Computed values

| crystal | space group | method | remark | formation energy referenced to the Cm phases of MgZnCd₂Te₄ and MgZnCd₂Se₄ [meV per atom] |
|---|---|---|---|---|
| MgZnCd₂Te₃Se | Cm, #8 | PBEsol+D3(BJ) | doubtful: it includes the strain energy of another functional's geometry | 10.23 |